First-principles data

With transition-state theory on PBEsol with r²SCAN+rVV10's prefactor, we obtain for a single Pt adatom on Cu(110) under 3% of biaxial compression (remark: not checked against measurements; the adatom is metastable, as it's lower once it enters or rearranges the surface) a jump rate per path along the easiest diffusion direction at 25 °C of 11000 s⁻¹, a jump rate per path along the easiest diffusion direction at 100 °C of 510000 s⁻¹, a jump rate per path along the easiest diffusion direction at 250 °C of 3.9e+07 s⁻¹ and a jump rate per path along the easiest diffusion direction at 400 °C of 4.3e+08 s⁻¹.
With transition-state theory on r²SCAN+rVV10, we obtain for a single adsorbed silver atom on (110)-oriented tungsten strained 1.5% in biaxial tension (remark: not checked against measurements; the prefactor is assumed, and may be tenfold off) a jump rate per path along the easiest diffusion direction at 25 °C of 1.1e+09 s⁻¹, a jump rate per path along the easiest diffusion direction at 100 °C of 8.1e+09 s⁻¹, a jump rate per path along the easiest diffusion direction at 250 °C of 8.1e+10 s⁻¹ and a jump rate per path along the easiest diffusion direction at 400 °C of 3.1e+11 s⁻¹.
Calculations on a single Ti adatom on Ta(110) under 3% of biaxial compression with transition-state theory on r²SCAN+rVV10 (remark: not checked against measurements; functionals disagree on its spin; only a scale, as the barrier is under 3 kT) yield a jump rate per path along the easiest diffusion direction at 250 °C of 1.6e+11 s⁻¹ and a jump rate per path along the easiest diffusion direction at 400 °C of 2.7e+11 s⁻¹.